Calculations on cleavage fracture on a (001) plane decorated with Sn_Si substitutional defects in tetragonal molybdenum disilicide (space group I4/mmm) (C11b structure with 2.44 Sn atoms per nm² (equivalently 1 per 4 2D primitive cells), neutral cell, separation between planes 1.33 Å apart, both cleavage faces terminated by Si) with RPBE on rescaled r²SCAN geometries (remark: not checked against measurements) yield a segregation energy per Sn atom from the bulk to the relaxed fracture surface (negative for an embrittler) of -2.62 eV, a relative change in relaxed cleavage energy compared with the pristine crystal of -23.2 % and a relaxed work of separation W_sep (both surfaces combined) of 3.34 J/m².